| formula | symmetry | method | result |
|---|---|---|---|
| Sc4AgInGa2 | R-3m, #166 | r²SCAN | electrons per atom (filled shells, Sc 3d) 1.9; band centre from the Fermi level (filled shells, Sc 3d) -1.82 eV; electrons per atom (filled shells, Ag 4d) 9.7; band centre from the Fermi level (filled shells, Ag 4d) -5.38 eV; electrons per atom (filled shells, In 5s) 1.2; band centre from the Fermi level (filled shells, In 5s) -6.19 eV |
| In6Ga5Sn | C2/m, #12 | r²SCAN | electrons per atom (filled shells, Ga 4p) 2.0; band centre from the Fermi level (filled shells, Ga 4p) -3.45 eV; electrons per atom (filled shells, Sn 5s) 1.5; band centre from the Fermi level (filled shells, Sn 5s) -6.64 eV; electrons per atom (filled shells, Sn 5p) 2.3; band centre from the Fermi level (filled shells, Sn 5p) -2.71 eV |
| V2IrPd5 | Amm2, #38 | r²SCAN | electrons per atom (filled shells, V 3d) 3.7; band centre from the Fermi level (filled shells, V 3d) -2.16 eV; electrons per atom (filled shells, Ir 5d) 8.0; band centre from the Fermi level (filled shells, Ir 5d) -3.06 eV; electrons per atom (filled shells, Pd 4d) 9.2; band centre from the Fermi level (filled shells, Pd 4d) -3.38 eV |
| K2LiIrH6 | P-3m1, #164 | r²SCAN | electrons per atom (filled shells, K 3p) 6.0; band centre from the valence band top (filled shells, K 3p) -12.67 eV; electrons per atom (filled shells, Ir 5d) 8.2; band centre from the valence band top (filled shells, Ir 5d) -1.06 eV; electrons per atom (filled shells, H 1s) 1.3; band centre from the valence band top (filled shells, H 1s) -2.23 eV |
| Zr4AsP3 | R-3m, #166 | r²SCAN | electrons per atom (filled shells, Zr 4d) 3.1; band centre from the Fermi level (filled shells, Zr 4d) -3.45 eV; electrons per atom (filled shells, As 4s) 1.5; band centre from the Fermi level (filled shells, As 4s) -11.74 eV; electrons per atom (filled shells, As 4p) 3.8; band centre from the Fermi level (filled shells, As 4p) -3.72 eV |
| Y4NiGa12 | Im-3m, #229 | r²SCAN | electrons per atom (filled shells, Y 4d) 2.4; band centre from the Fermi level (filled shells, Y 4d) -2.81 eV; electrons per atom (filled shells, Ni 3d) 8.9; band centre from the Fermi level (filled shells, Ni 3d) -2.32 eV; electrons per atom (filled shells, Ga 4s) 1.1; band centre from the Fermi level (filled shells, Ga 4s) -6.41 eV |
| Sc6SbAs5 | C2/m, #12 | r²SCAN | electrons per atom (filled shells, Sc 3d) 1.8; electrons per atom (filled shells, Sb 5s) 1.6; band centre from the Fermi level (filled shells, Sb 5s) -9.33 eV; electrons per atom (filled shells, Sb 5p) 4.0; band centre from the Fermi level (filled shells, Sb 5p) -2.37 eV; electrons per atom (filled shells, As 4s) 1.6 |
| Tl2Mg(CO3)2 | R-3, #148 | r²SCAN+rVV10 | electrons per atom (filled shells, O 2p) 4.8; band centre from the valence band top (filled shells, O 2p) -3.82 eV |
| Zr2V3W | R-3m, #166 | r²SCAN | electrons per atom (filled shells, Zr 4d) 3.1; band centre from the Fermi level (filled shells, Zr 4d) -1.28 eV; electrons per atom (filled shells, V 3d) 3.9; band centre from the Fermi level (filled shells, V 3d) -1.15 eV; electrons per atom (filled shells, W 5d) 5.2; band centre from the Fermi level (filled shells, W 5d) -1.79 eV |
| Zr3Au4Sn4 | I-42m | r²SCAN | electrons per atom (filled shells, Sn 5p) 3.1; band centre from the valence band top (filled shells, Sn 5p) -2.60 eV |
| BiInNbO6 | P42nm, #102 | r²SCAN | electrons per atom (filled shells, In 5p) 0.7; band centre from the Fermi level (filled shells, In 5p) -4.31 eV; electrons per atom (filled shells, Nb 4d) 2.5; band centre from the Fermi level (filled shells, Nb 4d) -4.41 eV; electrons per atom (filled shells, O 2p) 4.9; band centre from the Fermi level (filled shells, O 2p) -3.17 eV |
| Sc2NiGa5 | I4/mmm, #139 | r²SCAN | electrons per atom (filled shells, Sc 3d) 2.1; band centre from the Fermi level (filled shells, Sc 3d) -2.16 eV; electrons per atom (filled shells, Ni 3d) 8.8; band centre from the Fermi level (filled shells, Ni 3d) -1.67 eV; electrons per atom (filled shells, Ga 4s) 1.1; band centre from the Fermi level (filled shells, Ga 4s) -6.51 eV |